Simulation summary

SrFe2HfO6 (space group P4/mmm, no. 123) by DFT-LDA => formation energy -2.41 eV per atom
AgIn4AuSn4 (space group C2, no. 5), at the lattice parameters of CuIn4AuSn4 by LAK => theoretical band gap 0.00 eV
HfVS4 (space group P-4m2) by vdW-DF => net magnetic moment 0.18 μB per atom
half-Heusler titanium cobalt antimonide (space group F-43m, no. 216), uniaxially strained by +2.4% along [110] by r2SCAN meta-GGA => density 7.489 g/cm³, mean distance to the nearest neighbour 2.516 Å, shortest distance from Ti to its first shell of neighbours 2.507 Å, longest distance from Ti to its first shell of neighbours 2.581 Å, mean transverse strain -0.629 %